First-principles data

1. RhIr4Al5 [P4/mmm]: r2SCAN meta-GGA Drude plasma energy ħΩ_p 4.01 eV, rms electron group velocity at EF 6.87 ×10⁵ m/s, λ × ρ0 25.7 ×10⁻¹⁶ Ω m², minimum plasma frequency 3.94 eV, max. plasma freq. 4.04 eV, product of bulk resistivity and mean free path (ρ0λ) along the optimal axis 23.5 ×10⁻¹⁶ Ω m²
2. La5 N6 Nb1 [C2/m, monoclinic]: r2SCAN meta-GGA Drude plasma energy ħΩ_p 3.56 eV, rms electron group velocity at EF 5.76 ×10⁵ m/s, λ × ρ0 23.0 ×10⁻¹⁶ Ω m², minimum plasma frequency 3.37 eV, max. plasma freq. 3.80 eV, product of bulk resistivity and mean free path (ρ0λ) along the optimal axis 21.1 ×10⁻¹⁶ Ω m²